compound, symmetry, case, functional, remark, result
beta-Ga2O3, #12, "Cd_Ga center, in its lowest form at each charge", DD-r2SCAN, not checked against measurements, trap level E_t − E_v (0/-1) 1.61 eV; pressure coefficient of the (0/-1) charge transition level with respect to the valence band edge 4 meV/GPa; pressure derivative of the (0/-1) level depth below the conduction-band minimum 41 meV/GPa
isolated La atom dissolved in a-SiOₓ of composition x = 1.75, -, mean over cells' lowest sites, DD-PBE0 on r2SCAN geometries, not checked against measurements; the glass is a bond-switching model, trap level E_t − E_v (+3/+1) 2.89 eV; trap level E_t − E_v (+1/0) 5.56 eV
diamond (C), -, "N_C-Ge_C, in its lowest form at each charge", HSE, -, trap level E_t − E_v (+1/0) 3.66 eV; pressure coefficient of the (+1/0) charge transition level with respect to the valence band edge 12 meV/GPa; pressure derivative of the (+1/0) level depth below the conduction-band minimum -6 meV/GPa
tetragonal GeO2, -, N_i center, DD-RSH-CAM, a lower state may be missing; the host's gap may be too wide; this method missed its lab check, trap level E_t − E_v (+3/0) 2.69 eV; trap depth E_c − E_t (+3/0) 2.51 eV
theta-Al2O3, C2/m, "N on O's site, on the O site with 3 Al neighbours at a mean 1.79 Å, net spin 1 μB at charge 0 and 0 μB at charge -1, in a metastable form at charge -1", r²SCAN, this method missed its lab check, trap level E_t − E_v (0/-1) 2.49 eV; trap depth E_c − E_t (0/-1) 3.08 eV
hexagonal La2O3, P-3m1, Fe on La's site, r2SCAN with HSE06 band edges, less sure for a partly filled d or f shell; r2SCAN misplaces the host's 4f levels; a charge may not be stable; the host's gap may be too narrow; this method missed its lab check, trap level E_t − E_v (-2/-3) 5.02 eV; trap depth E_c − E_t (-2/-3) 0.26 eV
monoclinic HfO2, P21/c, "C on O's site next to Sn on Hf's site, on the O site with 3 Hf neighbours at a mean 2.08 Å, net spin 2 μB at charge 0 and 1 μB at charge -1, in a metastable form at charge -1", HISS, one charge is never the lowest (negative U); the spin is unsure; this method missed its lab check, trap level E_t − E_v (0/-1) 3.84 eV; trap depth E_c − E_t (0/-1) 2.73 eV
diamond-cubic Ge, Fd-3m, "Bi on Ge's site next to Bi on Ge's site, in its lowest form at each charge", DD-r2SCAN, the pair may not be bound, trap level E_t − E_v (+2/0) 0.38 eV; pressure coefficient of the (+2/0) charge transition level with respect to the valence band edge -11 meV/GPa; pressure derivative of the (+2/0) level depth below the conduction-band minimum 59 meV/GPa